Crystal & Symmetry & System & Method & Remark & Total magnetic moment per atom [Bohr magnetons per atom] & experiment \\
\hline
monoclinic RbFeSe$_{2}$ & C2/c, #15 & - & r2SCAN & - & 0.00 & - \\
tetragonal Ag$_{2}$Ni$_{5}$ & I4/mmm, #139 & - & r2SCAN+rVV10 & - & 0.50 & - \\
tetragonal Ni$_{2}$MnGa & I4/mmm, #139 & - & PBEsol & - & 1.00 & Ni2MnGa (Fm-3m): saturation moment per atom 1.05 μB \\
orthorhombic CrSbO$_{4}$ (chromium antimonate) & Cmmm, #65 & - & SCAN & - & 0.50 & - \\
tetragonal PuSe$_{2}$ (plutonium diselenide) & P4/nmm, #129 & +1.5% biaxial strain in the (001) plane, other dimensions held & PBEsol+SOC & - & 1.53 & - \\
cubic NpP (neptunium phosphide) & Pm-3m, #221 & - & PBEsol & - & 1.88 & - \\
monoclinic MnAu$_{3}$Cd & P2$_{1}$/m, #11 & - & r2SCAN+rVV10 & - & 0.87 & - \\
monoclinic CaV$_{3}$O$_{8}$ & P2$_{1}$/m, #11 & - & r2SCAN & - & 0.08 & - \\
monoclinic C$_{4}$H$_{16}$Cl$_{4}$FeN$_{2}$ & P2$_{1}$/c, #14 & at 0.5 GPa & LDA & - & 0.15 & - \\
tetragonal Fe$_{2}$B (iron hemiboride) & I4/mcm, #140 & at 1.5 GPa & LDA & - & 1.03 & Fe2B (I4/mcm) at ambient pressure: saturation moment per atom 1.27 μB (0 K, absolute saturation) \\
tetragonal VSn$_{2}$O$_{6}$ & P4$_{2}$/mnm, #136 & - & HSE06 & not the ground state & 0.11 & - \\
Fe2YO & Imma & - & PBEsol & - & 0.15 & - \\
tetragonal Cr$_{2}$Ru$_{3}$Al & P4/mmm, #123 & - & r2SCAN & - & 0.56 & - \\
orthorhombic NiRu$_{3}$Co$_{2}$ & Amm2, #38 & - & r2SCAN & - & 0.65 & - \\
monoclinic Sr$_{2}$CuF$_{8}$ & C2/m, #12 & - & PBEsol+U & - & 0.09 & - \\
tetragonal NpSn$_{3}$ & P4/mmm, #123 & +1.5% biaxial strain in the (100) plane, other dimensions held & PBEsol & - & 0.00 & - \\
CrAs2 & Pnnm & spins parallel & vdW-DF-cx & - & 0.67 & - \\
rhombohedral TlUF$_{6}$ & R-3, #148 & - & HISS & - & 0.12 & - \\
trigonal Sr$_{2}$CoZnO$_{2}$S$_{2}$ & P3m1, #156 & - & B3PW91 & - & 0.38 & - \\
tetragonal MgMnSe$_{2}$ & P-4m2, #115 & -1% biaxial strain in the (001) plane & PBEsol & - & 1.25 & - \\
cubic Ba$_{2}$NbMoO$_{6}$ & Fm-3m, #225 & at 20 GPa & LDA & not the ground state & 0.00 & - \\
monoclinic Mn$_{2}$RhSe$_{4}$ & C2/m, #12 & spins parallel & WC & - & 0.77 & - \\
SmZn2Ge2 & I4/mmm & - & TM & - & 1.18 & - \\
CrPd6In & P4/mmm & +0.5% uniaxial strain along [100] & r2SCAN & - & 0.00 & - \\
monoclinic HfZr$_{2}$CrN$_{4}$ & C2, #5 & - & HSE06 & - & 0.36 & - \\
La2NiSnO6 & P4/mmm & - & PBEsol & - & 0.06 & - \\
trigonal V$_{2}$Sn$_{3}$Se$_{10}$ & P-3m1, #164 & at 8 GPa & r2SCAN & - & 0.16 & - \\
thortveitite-type copper diarsenate & - & - & LDA & doubtful: the run may have ended in a false, metastable or unconverged electronic or spin state & 0.00 & - \\
CrPt4CoP & P4/mmm & on the lattice of CrPt4PdP & r2SCAN+rVV10 & - & 0.77 & - \\
hexagonal PuAu$_{5}$ & P6/mmm, #191 & - & PBEsol+SOC & - & 0.88 & - \\
monoclinic Ni$_{6}$CuAu & P2/m, #10 & - & N12 & - & 0.33 & - \\
tetragonal rutile vanadium(IV) oxide & - & -2.25% uniaxial strain along [110] & PBEsol & - & 0.33 & - \\